First-principles data

## CaInAlF6 (space group P312), neutral H interstitial, 27-atom cell
DD-PBE0 results
remark: doubtful
calculated maximum bandgap in the neighbourhood of the Fermi energy: 4.362 eV

## Fe3O4 (space group Amm2), B substituting for O (site 2 of 3), 1 in 24
DFT-PBEsol results
remark: doubtful: it relaxed to a cell whose proportions differ from the given one's by over 8%
electronic density of states near the Fermi level (within about 0.4 eV): 0.525 states/eV per atom
near-EF spin polarization: -1.58 %
total spin magnetic moment of the cell: 4.717 Bohr magnetons
highest spin moment of any atom: 3.529 Bohr magnetons

## CaCl6CsSb (space group P312), antimony-site lead (Pb_Sb), x_Pb = 25%
TASK results
total spin magnetic moment of the cell: 1.01 Bohr magnetons
highest spin moment of any atom: 0.234 Bohr magnetons

## Al3BaZn (100) (space group I-4m2), film 8.9 angstroms in thickness
DFT-HSE06 results
work function: 3.51 eV